CdGa2O4 [I-4], at 4 GPa; DFT-PBEsol; conduction-band effective mass 0.25 m₀